## van der Waals heterostructure of monolayer GaSe on polar monolayer In2Te3 (α-In2Se3 structure), GaSe (2×2) rotated 30° on the six-coordinate face of the polar monolayer (√3×√3), the latter strained to match and polarized away from the interface
optB86b-vdW results
remark: not checked against measurements
electrostatic potential step (vacuum above minus below): -0.744 V